Computed values

- ordered CrSe0.5S1.5 [P3m1]: r2SCAN+rVV10 ∂Eg/∂p 6.0 meV/GPa, theoretical dE_g/d ln V -0.19 eV, theoretical direct-gap volume deformation potential aV -0.85 eV, logarithmic volume derivative of the magnetic moment 0.79, bulk modulus 31.3 GPa
- Nb5Mo4Fe [P4/mmm]: r2SCAN formation energy from the elements -0.08 eV/atom
- Ba3CaLa2Te6 [C2/m]: r2SCAN+rVV10 compression modulus 42 GPa
- Sc3C4 [P4/mnc]: r2SCAN average net Bader charge per Sc atom 1.74 e, average net Bader charge per C atom -1.30 e